- cubic boron monoarsenide, hydrogen interstitial (H_i), charge state -1: GGA-PBEsol (remark: from a small supercell, whose images affect the defect strongly) distance from H to B (the nearest B) 1.24 Å, stretching force constant between H and B (the nearest B) 13.1 eV/Å², distance from H to B (the 2nd to 4th nearest B) 2.19 Å, stretching force constant between H and B (the 2nd to 4th nearest B) 0.1 eV/Å², distance from H to As (the 3 nearest As) 2.33 Å, stretching force constant between H and As (the 3 nearest As) 2.0 eV/Å²